{"compound": "SrPt4B", "space_group": "No. 191", "system": "Ir substituting for Pt (6-fold site), substituted fraction x = 1/24", "method": "PBEsol", "density of states within about 0.4 eV of the Fermi level [states/eV per atom]": 0.567}
{"compound": "PdCu", "space_group": "R-3m", "system": "neutral Pd vacancy, 32-atom cell", "method": "r2SCAN+rVV10", "density of states within about 0.4 eV of the Fermi level [states/eV per atom]": 0.506}
{"compound": "ordered CuTe0.5S0.5", "space_group": "No. 4", "method": "WC", "density of states within about 0.4 eV of the Fermi level [states/eV per atom]": 0.251}
{"compound": "NiIn2Te4", "space_group": "No. 82", "system": "neutral Te antisite on the In site (site 1 of 2), 35-atom supercell", "method": "HSE06", "density of states within about 0.4 eV of the Fermi level [states/eV per atom]": 0.475}
{"compound": "V4Co2Ni3", "space_group": "No. 42", "method": "N12", "density of states within about 0.4 eV of the Fermi level [states/eV per atom]": 1.299}
{"compound": "D03-ordered triiron aluminide", "method": "mBEEF", "density of states within about 0.4 eV of the Fermi level [states/eV per atom]": 0.826, "spin polarisation near the Fermi level [%]": -56.44, "largest spin moment on one atom [μB]": 2.563, "observed": "ordered moment = 2.14 μB (ordered bcc, for Fe, Fe site with eight Fe neighbours)"}
{"compound": "ordered Ta0.8Nb0.2", "space_group": "No. 87", "system": "neutral missing Ta atom, 25-atom supercell", "method": "HSE12s", "density of states within about 0.4 eV of the Fermi level [states/eV per atom]": 1.122}
{"compound": "Zr3TiN4", "space_group": "Cmmm", "system": "neutral Zr vacancy (site 1 of 2), 32-atom cell", "method": "OFR2", "density of states within about 0.4 eV of the Fermi level [states/eV per atom]": 0.336}
{"compound": "Zr8C5N3", "space_group": "R-3m", "system": "P substituting for C (site 1 of 3), 20% P", "method": "rMS-RPBEl", "density of states within about 0.4 eV of the Fermi level [states/eV per atom]": 0.265}
{"compound": "La5Sn3Cl", "space_group": "No. 193", "system": "neutral missing Sn atom, 36-atom supercell", "method": "HSE06", "remark": "doubtful: the average over energy may be far from the value at the Fermi level itself, and can even change the other way", "density of states within about 0.4 eV of the Fermi level [states/eV per atom]": 0.680}
{"compound": "RhPtSi", "space_group": "No. 216", "system": "Fe substituting for Pt, substituted fraction x = 1/8", "method": "HISS", "density of states within about 0.4 eV of the Fermi level [states/eV per atom]": 0.240, "spin polarisation near the Fermi level [%]": -12.04, "net spin moment of the cell [μB]": 3.441, "largest spin moment on one atom [μB]": 3.205}
{"compound": "TiNbPd14", "space_group": "No. 65", "method": "PBEsol", "remark": "doubtful", "density of states within about 0.4 eV of the Fermi level [states/eV per atom]": 0.772}
{"compound": "Ca2CoNiN2", "space_group": "No. 47", "system": "neutral missing N atom (next to 2 Co), 24-atom supercell", "method": "r²SCAN", "remark": "doubtful: the cells may be in different spin or electronic states, so their differences needn't come from the stated change", "density of states within about 0.4 eV of the Fermi level [states/eV per atom]": 0.375}
{"compound": "Sc2Zr3C4", "space_group": "C2/m", "method": "HISS", "density of states within about 0.4 eV of the Fermi level [states/eV per atom]": 0.260}
{"compound": "Pd3Se2", "space_group": "Cmcm", "method": "r2SCAN+SOC", "density of states within about 0.4 eV of the Fermi level [states/eV per atom]": 0.589}
{"compound": "Y2Pt2Bi", "space_group": "No. 127", "system": "La substituting for Y, substituted fraction x = 1/12", "method": "PBEsol", "density of states within about 0.4 eV of the Fermi level [states/eV per atom]": 0.431}
{"compound": "Ba2Au3AgGa4", "space_group": "C222", "method": "WC", "density of states within about 0.4 eV of the Fermi level [states/eV per atom]": 0.526}
{"compound": "CuGa5", "space_group": "I4/mcm", "method": "LAK", "remark": "doubtful", "density of states within about 0.4 eV of the Fermi level [states/eV per atom]": 0.301}
{"compound": "Sr2Pd4AuGa3", "space_group": "No. 115", "system": "Zn substituting for Ga (5-fold site), 16.7% Zn doping", "method": "rMS-RPBEl", "density of states within about 0.4 eV of the Fermi level [states/eV per atom]": 0.440}
{"compound": "Ag8As", "space_group": "No. 139", "method": "WC", "density of states within about 0.4 eV of the Fermi level [states/eV per atom]": 0.302}
{"compound": "ScPt9Sn2", "space_group": "No. 123", "method": "optB88-vdW", "density of states within about 0.4 eV of the Fermi level [states/eV per atom]": 0.479}
{"compound": "Ti5O", "space_group": "No. 15", "system": "neutral missing O atom, 36-atom supercell", "method": "HSE06", "density of states within about 0.4 eV of the Fermi level [states/eV per atom]": 0.525}
{"compound": "Y2Co3Ge", "space_group": "No. 166", "method": "rev-vdW-DF2", "density of states within about 0.4 eV of the Fermi level [states/eV per atom]": 1.109}
{"compound": "Hf2Ti2CN3", "space_group": "No. 160", "system": "neutral missing Ti atom (next to 3 C and 3 N), 32-atom supercell", "method": "PBEsol", "density of states within about 0.4 eV of the Fermi level [states/eV per atom]": 0.288}
{"compound": "La4GaSb", "space_group": "C2/c", "method": "r2SCAN+D4", "density of states within about 0.4 eV of the Fermi level [states/eV per atom]": 0.988}
{"compound": "Co2AlSi2", "space_group": "P-3m1", "method": "PBEsol", "density of states within about 0.4 eV of the Fermi level [states/eV per atom]": 0.338}
{"compound": "AgPdZnSi2", "space_group": "No. 5", "method": "r²SCAN", "density of states within about 0.4 eV of the Fermi level [states/eV per atom]": 0.261, "shear modulus (Hill average) [GPa]": 39.55, "Young's modulus (Hill average) [GPa]": 105.8, "Poisson's ratio (Hill average)": 0.338, "longitudinal speed of sound in a polycrystal [km/s]": 4.934, "transverse speed of sound in a polycrystal [km/s]": 2.444}
{"compound": "NiTeO", "space_group": "No. 129", "method": "HSE06", "remark": "doubtful: it relaxed to a cell whose proportions differ from the given one's by over 8%", "density of states within about 0.4 eV of the Fermi level [states/eV per atom]": 0.110}
{"compound": "Ba6AgN", "space_group": "R-3", "system": "neutral B interstitial, 32-atom cell", "method": "HISS", "density of states within about 0.4 eV of the Fermi level [states/eV per atom]": 0.864}
{"compound": "Co2AgAl", "space_group": "P-6m2", "system": "Zn substituting for Ag, 1 in 9", "method": "PBEsol", "density of states within about 0.4 eV of the Fermi level [states/eV per atom]": 1.142}
{"compound": "Hf4Ta2Al3C3", "space_group": "No. 15", "system": "neutral missing Hf atom (site 1 of 2), 24-atom supercell", "method": "LDA", "density of states within about 0.4 eV of the Fermi level [states/eV per atom]": 0.431}
{"compound": "C11b Cr2Al", "space_group": "I4/mmm", "system": "Re substituting for Cr, 1 in 18", "method": "HSE06", "density of states within about 0.4 eV of the Fermi level [states/eV per atom]": 0.469}